{"compound": "originally bare rutile-type GeO₂(110) slab with 2.8 O nm⁻² removed and 2 Br added in place of each", "system": "simulation cell with a 1.07 nm² cross-section parallel to the surface", "method": "r²SCAN+rVV10", "remark": "from a provisional projection; sensitive to the slab's thickness", "avg. ICOHP (Ge–O back bonds, intact), before modification, surface Ge binding 1 added Br [eV]": -5.55, "⟨ICOHP⟩ of intact Ge–O backbonds, after modification, surface Ge with 1 added Br [eV]": -5.53}